First-principles data

With PET-OMat-S (machine-learned potential), we obtain for Al₆GaSb₇ (No. 119) a bulk modulus K of 49 GPa.